First-principles data

Within r2SCAN meta-GGA, NiReSbO6 [P42nm] is found to have a ρ_calc of 7.81 g cm⁻³, a cohesive energy of 5.04 eV per atom and a DOS at EF of 0.054 per eV per atom.